{"compound": "NbReS2Se2", "space_group": "No. 156", "method": "revPBE", "density of states within about 0.2 eV of the Fermi level [states/eV per atom]": 0.789}
{"compound": "tetragonal BaFe2As2", "space_group": "I4/mmm", "system": "+1% biaxial strain in the (001) plane", "method": "DFT (PBE)", "density of states within about 0.2 eV of the Fermi level [states/eV per atom]": 0.571}